Simulation summary

wurtzite AlN [P6$_{3}$mc], O$_\text{N}$–B$_\text{Al}$, charge 0, spin 1/2, about Cs symmetry, nucleus: N with 1 B at 1.59 Å and 3 Al at 1.92 Å, 1.59 Å from the atom with the most spin, mean of 2 alike by r²SCAN on HSE06 geometries → ¹⁴N NQCC 1.42 MHz, atomic spin population (Voronoi partitioning) 0.049 electrons
wurtzite GaN [P6$_{3}$mc], Hg$_\text{Ga}$, charge 0, spin 1/2, about Cs symmetry, nucleus: N with 3 Ga at 1.90 to 1.92 Å and 1 Hg at 2.18 Å, 3.59 Å from the atom with the most spin, mean of 2 alike by r²SCAN on HSE06 geometries → ¹⁴N NQCC 0.50 MHz, atomic spin population (Voronoi partitioning) 0.056 electrons
sinoite (Si$_{2}$N$_{2}$O), Ni$_\text{Si}$, charge -2, spin 1, about C1 symmetry, nucleus: N with 2 Si at 1.64 to 1.65 Å and 1 Ni at 1.93 Å, 1.93 Å from the atom with the most spin by DD-PBE0 on HSE06 geometries (remark: the sign means little, as η is near 1) → ¹⁴N NQCC 1.10 MHz